{"compound": "InGa₃Se₄", "space_group": "P3m1, #156", "system": "gallium-site zinc (Zn_Ga) (site 2 of 3), 1 out of 12", "method": "SevenNet-0+D3(BJ) (machine-learned potential)", "ΔE_sub [eV]": 0.55}